DFT-r2SCAN gives a (100)-oriented surface of triclinic C16IrNb8Ta7 (P-1) an E_surf of 1.9 J/m^2.

r2SCAN+rVV10, against HSE06's band edges gives the point defect Ag_Pb in monoclinic O8Pb2Ti3 (C2/m) an acceptor ionization energy of 0.50 eV and an ionisation energy of the defect's deepest level with respect to the closer band edge of 0.50 eV.